DFT results

We ran r2SCAN+U on LaCuO$_3$ (space group C2/m) and found that its net moment is 0.00 μB per atom.

When AlTiTaN$_4$ (space group Pmc2$_1$) is calculated with DFT (r2SCAN), the density is 7.62 g/cm³, the energy above competing phases is 199 meV/atom, the cohesive energy is 6.38 eV/atom and the states at Fermi level is 0.01 per eV per atom.

We ran DFT (r2SCAN) on TaNbIr$_8$ (space group Amm2) and found that its net moment is 0.00 μB per atom.

We ran DFT (r2SCAN) on Fe3Si4B (space group I4/mcm) and found that its bulk modulus is 173 GPa.

When the (103) face of Mn3AgAsTe2 (space group P4/nmm) is calculated with r2SCAN+rVV10, the surface energy is 0.61 J/m².

When Mn$_5$Ga$_2$Al (space group P4/mmm) is calculated with DFT (r2SCAN), the net moment is 0.00 μB per atom.

We ran r2SCAN+rVV10 on Bi$_2$GaSnTe$_6$ (space group P$\bar{3}$m1) and found that its volume is 33.2 Å³ per atom.

We ran DFT (r2SCAN) on the (20-23) surface of hcp Fe (space group P63/mmc) (remark: perhaps lowered by a distortion) and found that its surface energy is 1.67 J/m². When Fe (δ, Im-3m) is measured, the mean surface energy is 2.22 J/m² (high temperature, printed temperature unit doubtful).

We ran r2SCAN+U on Mg15Mo4O21 (space group P63/mcm) and found that its energy of formation is -2.72 eV per atom.

We ran a learned potential, on a structure that the potential relaxed and DFT didn't on Mo2CoAs3 (space group Pnma) and found that its volume by a learned potential, on a structure that it relaxed and DFT didn't is 15.33 Å³ per atom, its formation energy by a learned potential, on a structure that it relaxed and DFT didn't is -0.221 eV per atom and its energy above rivals by a learned potential, on a structure that it relaxed and DFT didn't is 110 meV per atom.

When Ca$_2$La$_3$Ge$_5$ (space group Cmcm) is calculated with DFT (r2SCAN), the density is 5.46 g/cm³, the energy above competing phases is 38 meV/atom, the cohesive energy is 4.39 eV/atom and the states at Fermi level is 0.40 per eV per atom.

We ran r2SCAN+U on LiNiVO$_4$ (space group C2/c) and found that its volume is 9.8 Å³ per atom.